First-principles data

* ZrSi5C6 (R3): rev-vdW-DF2 average electron effective mass 0.48 mₑ